Computed values

GeV2O7 (space group Pnma); r2SCAN+rVV10; formation energy from the elements: -2.29 eV atom⁻¹
AlBi2O5 (space group P21); r2SCAN+rVV10; formation energy from the elements: -1.89 eV atom⁻¹
Br2F2Mo (space group Cmce); r2SCAN+U+rVV10; formation energy from the elements: -1.62 eV atom⁻¹
La2NbO5 (space group P21/c); r2SCAN; formation energy from the elements: -3.41 eV atom⁻¹
Ni2O5Y2 (space group I4/mmm); r2SCAN+U; formation energy from the elements: -2.47 eV atom⁻¹
Ga2O3Pd (space group C2/m); r2SCAN; formation energy from the elements: -1.66 eV atom⁻¹
B5Fe3Mn (space group Cmcm); r2SCAN; formation energy from the elements: -0.26 eV atom⁻¹
Al2Mn5Si3 (space group P4mm); r2SCAN; formation energy from the elements: -0.26 eV atom⁻¹
Cu2Mo2O5 (space group P-1); r2SCAN; formation energy from the elements: -1.56 eV atom⁻¹
N4Nb3Ti (space group Pm-3m); r2SCAN; formation energy from the elements: -1.31 eV atom⁻¹
O4Zn2Zr (space group Pc); r2SCAN+rVV10; formation energy from the elements: -2.55 eV atom⁻¹
BeO5Zn4 (space group P21); r2SCAN; formation energy from the elements: -1.88 eV atom⁻¹